Computed values

MS2 predicts that a neutral vacancy on the ruthenium sublattice (next to 4 Nb and 8 Ru) in TaNbRu₆ (space group #123) (supercell of 32 atoms) has a density of states within about 0.4 eV of the Fermi level of 1.043 states/eV per atom.

DFT-LDA predicts that a neutral vacancy on the lead sublattice in PbCdBr₄ (space group #10) (supercell of 24 atoms) has a net spin moment of the cell of 0.000 μB and a largest spin moment on one atom of 0.000 μB.

GFN1-xTB (tight binding) gives InGaAl₄P₆ (space group #21) a bulk modulus of 71 GPa.

DFT (PBEsol) predicts that a 2D form of NaTiWO₄ has a density of states within about 0.4 eV of the Fermi level of 0.402 states/eV per atom and a largest spin moment on one atom of 0.349 μB.

DFT (PBE) predicts that Sc₃In₂GaN₆ (space group #5) has a density of 6.082 g/cm³, a mean distance to the nearest neighbour of 2.226 Å, a lattice constant a of 5.584 Å, a lattice constant b of 9.621 Å, a lattice constant c of 5.586 Å and a β of the conventional cell of 109.4 °.

SCAN gives SnGeSi₄O₁₂ (space group #5) (remark: doubtful: it includes the strain energy of another functional's geometry) an energy of mixing from GeSi2O6 and SnSi2O6 in the C2 structure of 4.041 meV/atom.

r2SCAN meta-GGA predicts that MgCdTe₂ (space group #160) has a calculated widest gap near the Fermi level of 1.742 eV and a calculated gap between filled and empty levels of 1.742 eV.

SCAN predicts that HfRhGe (space group #189) has a density of states within about 0.4 eV of the Fermi level of 0.529 states/eV per atom.

DFT (PBEsol) gives hydrogen substituting for fluorine in rutile-type vanadium difluoride (doped at 1 in 16, biaxially strained by +0.5% in the (001) plane) a calculated widest gap near the Fermi level of 0.435 eV and a calculated gap between filled and empty levels of 0.435 eV.

DFT (PBEsol) gives InAlSb₂ (space group #122) a volume of 31.8 Å³/atom.

DFT (PBEsol) predicts that a neutral O interstitial in rock-salt VC (space group Fm-3m) (32-atom cell) has a density of states within about 0.4 eV of the Fermi level of 0.465 states/eV per atom.

vdW-DF-cx predicts that a 2D form of Ge₂SSe (space group #11) (3L) has an electron affinity of 3.67 eV.